Calculated properties

formula, symmetry, system, theory, remark, result
CdSiN2, I-42d, -, r2SCAN, -, average phonon frequency of the Cd atoms 129 cm⁻¹; average phonon frequency of the Si atoms 518 cm⁻¹; average phonon frequency of the N atoms 607 cm⁻¹
CuCo2(AsO4)2, P-1, at 600 K, r2SCAN+U, -, cubic anharmonic force as a percentage of the harmonic force at classical thermal displacements 23; percent 4-phonon contribution to τ⁻¹ of heat-carrying phonons 14; percentage of lattice thermal conductivity from wave-like tunnelling 13
2H-AgCoO₂, P6₃/mmc, temp. 300 K, r2SCAN+U, -, frequency at which the normalised accumulated lattice thermal conductivity reaches 50% 150 cm⁻¹; frequency at which the normalised accumulated lattice thermal conductivity reaches 90% 320 cm⁻¹
Rh₂Si, Pnma, -, r2SCAN, -, energy below which phonons contribute half of the electrical resistivity at 77 K 15 meV
AgCu2TaSe4, P-42m, -, r2SCAN, -, Kurtz–Perry effective second-harmonic generation coefficient dKP 5.08 pm/V; largest second-harmonic generation d coefficient for all-parallel polarisations 6.94 pm/V; Miller's delta 0.036 pm/V
monoclinic LaTaO₄, -, -, r2SCAN, -, upper limit of the phonon spectrum 867 cm⁻¹; arithmetic mean of the phonon frequencies 333 cm⁻¹; TD derived from the average phonon frequency 638 K; max. phononic bandgap width 0 cm⁻¹; zero-point energy 61.9 meV/atom; cv at 298 K 0.307 J/(g K)
SrTaO₃, Pnma, -, r2SCAN, without LO-TO splitting, highest phonon wavenumber at q = 0 (without LO–TO splitting) 765 cm⁻¹
AlSiSe, R-3m, at 300 K, r2SCAN+rVV10, -, lattice thermal conductivity κL of an individual 100 nm crystallite along the a axis 17 W/(m·K); intragrain lattice thermal conductivity along b for a grain size of 100 nm 17 W/(m·K); lattice thermal conductivity κL of an individual 100 nm crystallite along the c axis 0.94 W/(m·K)
MgAlO(PO₄), P2₁/c, -, r2SCAN, -, average second-order on-site IFC of Mg atoms 166 N/m; average second-order on-site IFC of Al atoms 478 N/m; average second-order on-site IFC of P atoms 1062 N/m; average second-order on-site IFC of O atoms 367 N/m
ordered AlSb₀.₅As₀.₅, I4̄2d, -, r2SCAN, -, lattice dilation term of the bandgap temperature coefficient at 300 K 0.04 meV/K; thermal-expansion term of the zero-point band-gap renormalisation 9 meV; thermal expansion contribution to the band gap renormalization at 300 K (including zero-point expansion) 16 meV
AgCuCdSiSe₄, I4̄, -, r2SCAN, -, mean LO phonon frequency ωLO 23 meV
La2SiO4(CO3), P-1, at 600 K, r2SCAN, -, lattice thermal conductivity κL of an individual 100 nm crystallite along the a axis 1.4 W/(m·K); intragrain lattice thermal conductivity along b for a grain size of 100 nm 1.3 W/(m·K); lattice thermal conductivity κL of an individual 100 nm crystallite along the c axis 1.2 W/(m·K)